Computed values

crystal & symmetry & theory & G$_{H}$ [GPa] & E$_{VRH}$ [GPa] & polycrystalline Poisson's ratio ν (Hill average) & v$_{L}$ (polycrystal) [km s⁻¹] & transverse acoustic velocity v$_{T}$ in polycrystalline form [km s⁻¹] & θ$_{D}$^el [K] \\
\hline
Mn$_{5}$Sn intermetallic & Cmmm, #65 & PET-OMat-S (machine-learned potential) & 73.52 & 180.2 & 0.225 & 4.915 & 2.927 & 413.6 \\